First-principles data

Sc6TaO12 (#148) / r2SCAN / lattice parameter a 9.285 Å / unit cell dimension c 8.726 Å / density ρ 4.914 g/cm^3 / nearest-neighbor distance averaged over all atoms 2.023 Å / avg. distance from Sc to its 6 NNs 2.127 Å